Simulation summary

CaSc5Pt6 intermetallic [Cmmm, no. 65] | r²SCAN | theoretical band gap 0.0 eV
Bi2YO4At [P4/mmm, no. 123] | r²SCAN | E_form -2.0 eV/atom